Calculations on Ni_Pd (site 2 of 3) in Ba2Pd4SnSb3 [C222, no. 21] (1 out of 12) with DFT-r2SCAN yield an a-axis length of 6.673 angstrom, a b-axis lattice constant of 6.688 angstrom, a c lattice constant of 10.87 angstrom, an average nearest-neighbor distance at the 4-coordinate dopant site of 2.590 angstrom and a change in cell volume per atom of -0.763 %. With DFT-PBEsol, we obtain for Ce_Ti (12-fold site) in Ti5Te4 [I4/m, no. 87] (1 out of 15) an a-axis length of 10.19 angstrom, a c lattice constant of 3.635 angstrom, an average nearest-neighbor distance at the 12-coordinate dopant site of 2.952 angstrom and a change in cell volume per atom of 1.580 %.